Simulation summary

## AgMg<sub>2</sub>Sr, thin (001)-oriented layer, thickness t ≈ 13 Å
HSE06 hybrid DFT results
calculated band gap: 0.0 eV